First-principles data

Crystal, Space group, System, Functional, Remark, Minimum C–C nearest-neighbor distance [Å], Shortest C–Co distance [Å], Shortest C–Si distance [Å], Minimum Co–Co nearest-neighbor distance [Å], Shortest Co–Si distance [Å], Minimum Si–Si nearest-neighbor distance [Å]
CoSi2, Fm-3m, "randomly placed interstitial C atoms, 2.9 per 100 lattice sites, begun on the site that a DFT search chose", DFT-PBEsol, the interstitials may not be on their most stable site, 2.71, 1.81, 1.76, 3.62, 2.13, 2.39